Calculated properties

Crystal	Symmetry	Case	Theory	Remark	Result
TiTa2Nb4	No. 12	-	DFT-PBEsol	-	formation energy 0.0 eV/atom
Ti3NbCu2	No. 123	-	DFT-PBEsol	-	density of states within about 0.2 eV of the Fermi level 1.467 states/eV per atom
LaCe2In2	No. 44	-	MS-PBEl	-	calculated band gap 0.0 eV
CaPb2S3	No. 164	on the lattice of CaSn2S3	hybrid DFT (HSE06)	-	elastic constant C33 105.3 GPa; elastic constant C44 54.95 GPa; Poisson's ratio (Hill average) 0.276; longitudinal speed of sound in a polycrystal 4.379 km/s; transverse speed of sound in a polycrystal 2.435 km/s; elastic Debye temperature 278.2 K
CaTl2Se2O8	No. 166	on the lattice of SrTl2Se2O8	LAK	doubtful	mean electron effective mass 1.17 m_e
SrAsP2	No. 2	-	GW (G0W0@r²SCAN)	-	calculated smallest direct gap 1.628 eV
Mg4WTe3O16	No. 5	-	DFT (r2SCAN)	-	calculated smallest direct gap 3.022 eV
Au2In2Bi	P-3m1	on the lattice of Au2In2Sb	MS2	-	calculated band gap 0.0 eV
GeWSSe3	No. 6	-	LAK	-	density of states within about 0.2 eV of the Fermi level 0.207 states/eV per atom
COSe	R3m	at 1 GPa	HSE06+D3	doubtful	mean electron effective mass 1.25 m_e
TaNbN2	No. 51	-	PBEsol+DMFT	-	largest lasting moment of a d shell in the paramagnet 0.000 μB; largest instantaneous moment of a d shell 1.565 μB; mass enhancement of the quasiparticles 1.040
CrCoF6	No. 148	-	r²SCAN+rVV10	-	volume 11 Å³/atom
BaMoWO6	No. 163	-	SevenNet-l3i5 (machine-learned potential)	-	volume 16 Å³/atom
K3CuS2	I41/amd	-	DFT (r2SCAN)	-	volume 29 Å³/atom
Mn3AlB4	No. 47	-	PET-OMat-S (machine-learned potential)	-	volume 8 Å³/atom
Ti2InTe4	No. 10	on the lattice of Zr2InTe4	MACE-MPA-0 (machine-learned potential)	-	shear modulus (Hill average) 10.94 GPa; Young's modulus (Hill average) 26.56 GPa; Poisson's ratio (Hill average) 0.214; longitudinal speed of sound in a polycrystal 2.442 km/s; transverse speed of sound in a polycrystal 1.473 km/s; elastic Debye temperature 149.8 K